Computed values

Crystal  Symmetry  Case  Functional  Remark  Result
MgZnSe2  P-4m2  Cr on Mg's site, an ordered alloy  r2SCAN+rVV10 with HSE06 band edges  such peaks were too low in GaN; this method missed its lab check on levels  peak emission energy Eem for electron capture at charge +1 (if radiative) 1.51 eV
ZnInGaO4  R3m  Co on In's site  r2SCAN with HSE06 band edges  such peaks were too low in GaN; this method missed its lab check on levels  peak emission energy Eem for electron capture at charge +1 (if radiative) 1.29 eV
Al7BN8  Cm, monoclinic  Al-site Fe, an ordered alloy, on the 4b site with 4 N neighbours at a mean 1.90 Å  r2SCAN with HSE06 band edges  such peaks were too low in GaN; this method missed its lab check on levels  PL band maximum ħω_max for radiative capture of a VBM hole in charge state -1 2.63 eV
ordered PbZr0.5Ti0.5O3  R3m, rhombohedral  Zr-site Mn  r2SCAN with HSE06 band edges  such peaks were too low in GaN; this method missed its lab check on levels  PL band maximum ħω_max for radiative capture of a VBM hole in charge state -1 0.82 eV
ordered In0.25Al0.75As  P-43m, cubic  Al-site Zr, an ordered alloy  r2SCAN with HSE06 band edges + a polaron self-interaction correction  such peaks were too low in GaN; this method missed its lab check on levels  PL band maximum ħω_max for radiative capture of a VBM hole in charge state 0 1.25 eV
rhombohedral Bi2Te3  R-3m  Ta on Bi's site  r2SCAN+rVV10 with HSE06 band edges  a charge may not be stable; such peaks were too low in GaN; this method missed its lab check on levels  PL band maximum ħω_max for radiative capture of a VBM hole in charge state +1 0.48 eV
InAlP2  P-4m2  interstitial Pd  r2SCAN with HSE06 band edges  a lower state may be missing; such peaks were too low in GaN  peak emission energy Eem for electron capture at charge +1 (if radiative) 1.72 eV
ordered AlSb0.75As0.25  P-43m, cubic  Sb-site Sn, an ordered alloy  r2SCAN+rVV10 with HSE06 band edges  not converged with the cell's size; such peaks were too low in GaN; this method missed its lab check on levels  peak emission energy Eem for electron capture at charge 0 (if radiative) 0.78 eV
Ga3AlP4  P-43m  W on Al's site, an ordered alloy  r2SCAN with HSE06 band edges  such peaks were too low in GaN  PL band maximum ħω_max for radiative capture of a VBM hole in charge state 0 1.10 eV
InAl7N8  Cm  vanadium (V, which isn't a vacancy) on Al's site, an ordered alloy, on the 4b site with 4 N neighbours at a mean 1.90 Å  r2SCAN with HSE06 band edges  such peaks were too low in GaN; this method missed its lab check on levels  PL band maximum ħω_max for radiative capture of a VBM hole in charge state 0 1.78 eV
ordered Mg0.5Zn0.5O  Pmc2_1, orthorhombic  C interstitial, an ordered alloy  r2SCAN with HSE06 band edges  a lower state may be missing; a charge may not be stable; such peaks were too low in GaN  PL band maximum ħω_max for radiative capture of a VBM hole in charge state +1 0.91 eV
beta-yttrium fluoride  -  F-site H, on the 8d site with 3 Y + 8 F neighbours at a mean 2.55 Å  r2SCAN with HSE06 band edges  the carriers may be the host's own; a charge may not be stable; such peaks were too low in GaN  PL band maximum ħω_max for radiative capture of a VBM hole in charge state -1 7.75 eV